Simulation summary

| Compound | Symmetry | System | Method | Remark | Result |
|---|---|---|---|---|---|
| CH3C(CH2)OH adsorbed on Pt(111) | - | - | optB88-vdW//rev-vdW-DF2 | the same calculation in rev-vdW-DF2 missed its lab check on binding energies | harmonic ΔG_ads at 200 °C, 10 Pa -0.16 eV; harmonic ΔG_ads at 300 °C, 10 Pa 0.12 eV; harmonic ΔG_ads at 400 °C, 10 Pa 0.39 eV |
| amorphous In-Ga oxide (In:Ga = 1:1) | - | O atom (bonded to 2 In and 1 Ga; 3.14 Å from the defect) at an O vacancy with one H 3.7 Å away (charge -1; as H on metal; the missing O was bonded to 1 In and 2 Ga; the metals nearest to the vacant site are In at 1.5 Å, In at 2.0 Å, In at 2.4 Å, In at 3.3 Å and Ga at 3.3 Å) | HSE06 on r²SCAN geometries | such values missed their lab check; a learned potential made the glass; it may ionize in a larger cell; metals trap two of the electrons, and in HSE06 such forms are almost never as stable as charge +1 | ¹⁷O quadrupole coupling constant (C_Q) 5.64 MHz |
| TiSi2 | No. 70 | Cd incorporated on the Si sublattice (CdSi) | r²SCAN | not checked against measurements | dissolution energy of Cd with elemental bulk Cd and Si as reference states 2.30 eV |
| CH2CH2I(ads) on CH2CHCH2-precovered Ru(0001) with a CH2CHCH2 areal density of 2.9 × 10^14 cm⁻² | - | slab cell with a surface area of 1.02 nm² | rev-vdW-DF2 | an adsorbed state may be short-lived | nearest surface Ru distance from adsorbate C 2.21 Å; nearest surface Ru distance from adsorbate I 2.68 Å; longest carbon-hydrogen bond length in the adsorbate 1.11 Å; C-C bond length of the adsorbed species 1.48 Å; internal C-I bond length of the adsorbate 2.31 Å |
| N_O defect near the interface between amorphous Al2O3 and the amorphous InGaZnO4 beneath it | - | 2.7 Å into the amorphous InGaZnO4 from interface 2, at a site bonded to 1 Ga + 2 In + 1 Zn, Fermi level at the VBM of amorphous InGaZnO4, against N2 molecules and O2 molecules | HISS | one site in one model; includes a wider rearrangement of the stack; not checked against measurements | formation energy (q = +2) -1.30 eV; formation energy (q = +1) 1.39 eV; formation energy (q = -1) 6.63 eV |
| hydroxylated hexagonal La2O3(0001) at a coverage of 10.0 OH per nm² | - | reaction O-H* + ZrCp(NMe2)3 → O-Zr(C5H5)(NMe2)2* + HNMe2 (first ligand exchange), in-plane supercell area 1.20 nm² | ωB97M-V//r²SCAN+rVV10 | r2SCAN+rVV10 missed its lab check on barriers; the path ends above the lowest product, and the step's own rise may be far lower | maximum uphill energy along the full pathway through desorption, from any state to any later one 0.56 eV |
| reaction of adsorbed Al(N(CH3)2)2 with adsorbed CuI to Al(N(CH3)2)2I* + Cu* on η2 phase CuAl(001), Al/Cu-terminated, axes b < c < a | - | - | RPBE//rev-vdW-DF2 | this method puts whole depositions too far uphill | energy change of the surface reaction, each species adsorbed on its own 0.36 eV |
| saddle point for the gas-phase TaCl3I2 + HI → TaCl2I3 + HCl protonolysis reaction | - | on the singlet potential energy surface | ωB97X-D3(BJ) | - | bond-forming H···Cl distance 1.63 Å; Mayer bond order (MBO) of the H–Cl bond being formed 0.36 |
| antipolar o-phase of HfO2 with space group P 2_1/b 2_1/c 2_1/a (Pbca) | - | coherent with the (101) plane of the polar phase at +3% biaxial strain, in its own most stable orientation | HSE06 on r²SCAN+rVV10 geometries | not checked against measurements | ΔE_HOMO relative to the polar Pca2_1 film, aligned at the anions -0.08 eV; conduction-band-minimum shift from the polar Pca21 film's value, anion-aligned -0.22 eV |
| the Σ35 (513)[11-2] symmetric tilt grain boundary in fcc Cu | - | pulled along its normal at 0 K with the lateral lattice held, 40-site bicrystal 4.4 Å across at its narrowest with boundaries 12 Å apart, 450 eV cutoff | RPBE | not checked against measurements; a rearranged structure's, as its atoms slid first; usually a few % past an instability | σ_ideal (peak normal tensile stress) 14.0 GPa |
| InGaZnO4 (amorphous, surface OH: 6.9 nm⁻²) | - | band of the antisymmetric C-H stretch of CH2 bonded to C and N (2 modes per cell) at the reacting site before the step O-H* + O-SiH2(NEt2)* → (O)2SiH2* + HNEt2 (earlier: SiH2(NEt2)2 binds at O-H and loses NEt2 as HNEt2), 1.2 nm² per periodic cell | PBEsol | one small patch, and a learned potential made the glass | average interatomic distance in the bonds that stretch 1.107 Å |
| wurtzite ZnO | No. 186 | Ni_i migration, path: the lowest for long-range travel within one plane, charge +2 | HSE06 | a rival form or path lies close; not checked against measurements | ΔVm (> 0 if the migration barrier rises under compression) 6.3 Å3 |